HSE06 on r2SCAN geometries predicts that a Zn atom (neighbours O at 1.99, 2.02 and 2.04 Å; H at 1.62 Å; nearest metal In at 2.90 Å; 1.62 Å from the defect) at an O vacancy holding one H (charge +1; as H on metal; the missing O was bonded to 3 In and 1 Zn; nearest metals Zn at 1.8 Å, In at 2.1 Å, In at 2.3 Å, In at 2.6 Å and In at 3.4 Å) in amorphous In-Zn oxide (In:Zn = 2:1) (remark: such values missed their lab check; a learned potential made the glass; the sign means little, as η is near 1) has a ⁶⁷Zn quadrupole coupling C_Q (eQV_zz/h) of -21.4 MHz and an asymmetry parameter of the nuclear quadrupole interaction of 0.90. harmonic transition-state theory on rev-vdW-DF2 gives the reaction AlH(CH3)2* → Al(CH3)2* + H* on Al/Co-terminated CoAl(110) (remark: this method missed its lab check on barriers; it probably has a faster way to split) a log10(k_f/s⁻¹) at 200 °C of 13.0, a log10(k_f/s⁻¹) at 300 °C of 13.1, a log10(k_f/s⁻¹) at 400 °C of 13.1, a log10 of the reverse reaction rate per site in s⁻¹ at unit coverages and 300 °C of 12.4 and a base-10 logarithm of the reactive sticking coefficient at 300 °C of 0.0.